Calculated properties

Compound  Case  Theory  Remark  Result
reaction MoCp2Cl2* + O* → MoCpCl2* + cyclo[CH(O)CHCHCHCH]* on Mo(110)  -  r2SCAN+rVV10//rev-vdW-DF2  this method puts whole depositions too far uphill  reaction energy relative to isolated adsorbed species, without coadsorbate interactions -1.43 eV
the reaction AlH(N(CH3)2)* → AlH* + N(CH3)2* on Al/Ir-terminated IrAl(110)  -  RPBE//rev-vdW-DF2  this method puts whole depositions too far uphill; a bond is so stretched that an adsorbate may be little more than its pieces  reaction energy relative to isolated adsorbed species, without coadsorbate interactions 1.36 eV
bare Ru(0001)  reaction Ru(EtCp)(NC4H4) → Ru(EtCp)* + NC4H4* (Ru(EtCp)(NC4H4) = (ethylcyclopentadienyl)(pyrrolyl)ruthenium) at a full inhibitor layer of butanethiol (bound by BuSH → C4H9S* + ½ H2; 5.7 per nm²), less one molecule per cell,, 1.57 nm² cell  rev-vdW-DF2//r2SCAN+rVV10  not checked against measurements; the inhibitors move aside, over an unknown barrier  E(adsorbed products) − E(separated reactants) 0.88 eV
amorphous Si3N4 surface with 4.3 NH2 nm⁻² and 4.3 NH nm⁻²  reaction toluidine → C7H8N* + H* (by N-H scission, opening one of the surface's Si-N bonds; toluidine = p-toluidine), 1.16 nm² supercell  HSE06-D3(BJ)//r2SCAN+rVV10  not checked against measurements; its edge-sharing tetrahedra may be unusually reactive; one patch of a glass that a learned potential made; the slab has a lower form  E(adsorbed products) − E(separated reactants) -1.33 eV
the reaction AlHI* → AlI* + H* on Al-terminated Al3Ti(110)  -  r2SCAN+rVV10//rev-vdW-DF2  this method puts whole depositions too far uphill  reaction energy relative to isolated adsorbed species, without coadsorbate interactions 0.07 eV
conversion of acac* and O* into CH3C(O)CC(CH3)O* and OH* over Ir(211)  acac: acetylacetonate  rev-vdW-DF2  not checked against measurements  reaction energy relative to isolated adsorbed species, without coadsorbate interactions -0.09 eV
a-Al2O3 (7.2 OH/nm²)  reaction Mo(cht)(CO)3 → Mo(cht)(CO)2* + CO (Mo(cht)(CO)3 = tricarbonyl(cycloheptatriene)molybdenum) at a full inhibitor layer of ethanol (bound by EtOH + OH* → C2H5O* + H2O; 5.4 per nm²), less one molecule per cell,, 1.11 nm² supercell  HSE06-D3(BJ)//r2SCAN+rVV10  not checked against measurements; a spectator ligand has slipped on or left its metal; one patch of a glass that a learned potential made; the slab has a lower form  E(adsorbed products) − E(separated reactants) 1.41 eV
a-Ta2O5 (4.7 OH/nm²)  reaction O-H* + Hf(NMe2)4 → O-Hf(NMe2)3* + HNMe2 (Hf(NMe2)4 = tetrakis(dimethylamido)hafnium) at a full inhibitor layer of butanethiol (bound by BuSH + OH* → C4H9S* + H2O; 3.1 per nm²), 1.27 nm² supercell  r2SCAN+rVV10  not checked against measurements; one patch of a glass that a learned potential made; the slab has a lower form  E(adsorbed products) − E(separated reactants) -1.83 eV; reaction energy to the fully separated products, referenced to the separated reactants -1.38 eV
COOH* fragmentation step giving CO* + OH* on a CoAl(110) slab with an Al/Co mixed termination  -  r2SCAN+rVV10//rev-vdW-DF2  not checked against measurements; the slab's lower magnetic state isn't used  reaction energy relative to isolated adsorbed species, without coadsorbate interactions -1.41 eV
Br-covered Cu(111) (1.1 Br atoms per nm² on the terrace)  etch step *CuBr + *Br → CuBr2(g) (the Cu is an adatom, and takes Br from the terrace), 0.88 nm² surface cell  r2SCAN+rVV10  not checked against measurements  reaction energy excluding product desorption -0.04 eV
elementary step NHN* + * → NH* + N* on Ni(111)  -  optB88-vdW//rev-vdW-DF2  not checked against measurements  reaction energy relative to isolated adsorbed species, without coadsorbate interactions -1.36 eV
Ir(CH2CHCH2)3* ⟶ Ir(CH2CHCH2)2(CH2CCH2)* + H* at the Si-terminated (011) facet of IrSi (lattice constants b < a < c)  -  rev-vdW-DF2  this method puts whole depositions too far uphill  reaction energy relative to isolated adsorbed species, without coadsorbate interactions -1.23 eV
dissociation of adsorbed AlH3(N(CH3)3) into adsorbed AlH2(N(CH3)3) and an adsorbed H atom on the Al-terminated (100) surface of RuAl  -  optB88-vdW//rev-vdW-DF2  this method puts whole depositions too far uphill  reaction energy relative to isolated adsorbed species, without coadsorbate interactions 0.63 eV
the reaction N2* → 2 N* on Co(0001)  -  r2SCAN+rVV10//rev-vdW-DF2  not checked against measurements  reaction energy relative to isolated adsorbed species, without coadsorbate interactions 0.26 eV
the reaction SiBr3* → SiBr2* + Br* on Si-terminated C54-TiSi2(111)  -  optB88-vdW//rev-vdW-DF2  not checked against measurements  reaction energy relative to isolated adsorbed species, without coadsorbate interactions -0.02 eV
surface reaction cyclo[C(CH3)CH2CH2CH2CH](ads) → cyclo[C(CH3)CH2CH2CHCH](ads) + H(ads) on PtSi(011) (Si termination, b < a < c setting)  -  r2SCAN+rVV10//rev-vdW-DF2  not checked against measurements  reaction energy relative to isolated adsorbed species, without coadsorbate interactions -0.25 eV
a-SiO2 (4.1 OH/nm²)  reaction [CHO2]* + Ru(tmm)(CO)3 → [CHO2]Ru(tmm)(CO)2* + CO (Ru(tmm)(CO)3 = tricarbonyl(trimethylenemethane)ruthenium) at a full inhibitor layer of HCOOH (bound by HCOOH + OH* → CHO2* + H2O; 4.1 per nm²), 1.45 nm² supercell  HSE06-D3(BJ)//r2SCAN+rVV10  not checked against measurements; one patch of a glass that a learned potential made; the separated products may be too high; the slab has a lower form  reaction energy to the fully separated products, referenced to the separated reactants 1.22 eV
elementary step AlH2F* + * → AlHF* + H* on Rh(111)  -  RPBE//rev-vdW-DF2  this method puts whole depositions too far uphill; a bond is so stretched that an adsorbate may be little more than its pieces  reaction energy relative to isolated adsorbed species, without coadsorbate interactions -0.04 eV
elementary step MoCl4* + H* → MoCl3* + HCl* on hexagonal MoSi2(10-11) with Si termination  -  RPBE//rev-vdW-DF2  this method puts whole depositions too far uphill; the surface itself rearranges  reaction energy relative to isolated adsorbed species, without coadsorbate interactions 0.32 eV
otherwise clean Si(001)-2x1 strained in plane by −3.0%  reaction PH2* → PH* + H* (decomposition of an adsorbed fragment; the group's H moves to a surface Si atom that is two bonds from its site, and its P atom bonds to a surface Si atom that is two bonds from its site) at the two atoms of one dimer (Si-PH2 and Si-H), 2.22 nm² surface cell  rev-vdW-DF2//r2SCAN+rVV10  not checked against measurements; a bare dimer is flat rather than buckled in some state  reaction energy (negative = exothermic) -0.12 eV; reaction energy for forming the product at the most favourable site found -0.63 eV
clean W(110)  reaction MoO2Cl2 → MoOCl2* + O* at a full inhibitor layer of acetylacetone (enol) (bound by Hacac → C5H7O2* + ½ H2; 2.7 per nm²), 1.48 nm² supercell  rev-vdW-DF2//r2SCAN+rVV10  not checked against measurements  E(adsorbed products) − E(separated reactants) -2.46 eV
SiH3I(a) → SiH2I(a) + H(a) on the Si-terminated (111) face of CoSi2  -  r2SCAN+rVV10//rev-vdW-DF2  not checked against measurements  reaction energy relative to isolated adsorbed species, without coadsorbate interactions -1.37 eV
a-HfO2 (6.7 OH/nm²)  reaction O-[C3H9Si]* + MoO2Cl2 → O-MoOCl2(O[C3H9Si])* at a full inhibitor layer of (dimethylamino)trimethylsilane (bound by SiMe3(NMe2) + H* → SiC3H9* + C2H7N; 2.5 per nm²), 1.19 nm² supercell  HSE06-D3(BJ)//r2SCAN+rVV10  not checked against measurements; one patch of a glass that a learned potential made  E(adsorbed products) − E(separated reactants) -1.12 eV
clean Si(001)-2×1  reaction AsH3(g) → AsH2* + H* (dissociative adsorption) at neighbouring atoms of two dimers in one row (bare Ge and bare Ge), 2.36 nm² cell  r2SCAN+rVV10  not checked against measurements; a state with two lone dangling bonds may have a lower, spin-polarized form  product energy referenced to the separated reactants -1.74 eV